slab model of the monoclinic HfO₂ (010) surface (P21/c, free-standing, 12 cation layers), no adsorbates by LDA on r2SCAN+rVV10 geometries (remark: not checked against measurements) → surface energy (mean of both faces) 1.75 J/m2, energy relative to the bulk monoclinic (P21/c) phase 239.8 meV per cation, magnitude of the difference between its faces' vacuum levels 0.00 eV
slab model of the monoclinic Hf₀.₅Zr₀.₅O₂ (001) surface (P21/c, free-standing, 6 cation layers), alternating planes of hafnium and zirconium, subjected to a biaxial strain of -1.5%, pristine surfaces by HSE06 on r2SCAN+rVV10 geometries (remark: not checked against measurements) → surface energy (mean of both faces, relative to the equally strained crystal) 1.48 J/m2, energy relative to the bulk monoclinic (P21/c) phase without strain 414.8 meV per cation, energy of the equally strained crystal that it was cut from relative to the bulk monoclinic (P21/c) phase without strain 18.3 meV per cation, magnitude of the difference between its faces' vacuum levels 0.11 eV
slab model of the monoclinic ZrO₂ (001) surface (P21/c, free-standing, 6 cation layers), 1 substitutional (NH)_O per 27 Å² of each surface by r2SCAN+rVV10 (remark: not checked against measurements) → surface energy (mean of both faces, relative to the crystal and free NH3 and H2O at 0 K) 2.50 J/m2, energy relative to the bulk monoclinic (P21/c) phase and free NH3 and H2O at 0 K 697.1 meV per cation, energy change from the bare film (per O replaced by NH, taking up NH3 and giving off H2O, negative if favorable) 1.124 eV